| crystal | case | functional | remark | result |
|---|---|---|---|---|
| 5-layer stack of BN in Ab Ba Ac Ba Ab stacking | stacking order: bottom → top, anions: uppercase | HSE06 on r2SCAN+rVV10 geometries | not checked against measurements | site-averaged electrostatic potential difference φ_2 − φ_1 (layers indexed bottom to top) 23.3 mV; site-averaged electrostatic potential difference φ_3 − φ_2 (layers indexed bottom to top) 112.2 mV; site-averaged electrostatic potential difference φ_4 − φ_3 (layers indexed bottom to top) -112.2 mV; site-averaged electrostatic potential difference φ_5 − φ_4 (layers indexed bottom to top) -23.3 mV |
| structural model 2 of SiO2 on (001)-oriented Si | O atom (bonded to 2 Si at 1.62 to 1.73 Å with an angle of 126°; 2.3 Å from the defect's centre; 0.4 Å into the Si from the interface) at interstitial H (charge -1; 2.5 Å into the Si from the interface) in a stack | PBEsol ΔSCF on HSE06 geometries | atoms' shifts narrowly missed their lab check; one small model of the interface; includes this model's interface dipole | O 1s core-electron binding energy shift (ΔCEBE), zeroed at the interior average of the amorphous SiO2 film without the defect -2.25 eV; initial-state component of the O 1s binding-energy shift, referenced to the average peak position inside the pristine a-SiO2 -0.76 eV; core-hole relaxation contribution to the O 1s chemical shift vs. the defect-free a-SiO2 interior average -1.49 eV |
| NH3 adsorbed on Mo(110) in the presence of 1.7 preadsorbed ethylbenzene molecules per nm² | 1.75 nm² cell, PhEt: ethylbenzene | r2SCAN+rVV10//rev-vdW-DF2 | the same calculation in rev-vdW-DF2 missed its lab check on clean surfaces; the search may have missed a lower arrangement of the layer | adsorption energy, with more negative values meaning stronger binding -0.92 eV |
| one added water molecule (whole or as two hydroxyls) in amorphous Ga-Zn oxide (Ga:Zn = 1:5) | at a site beside a void where it rests at charge 0 as two hydroxyls, with O bonded to Ga at 1.89 Å, Zn at 1.98 Å, and O bonded to Zn at 1.95 Å, Zn at 2.02 Å, Zn at 2.11 Å | DD-PBE0 | a learned potential made the glass; not checked against measurements, and a related check on crystals missed; one site in one model | energy of two hydroxyls relative to the intact molecule -1.48 eV |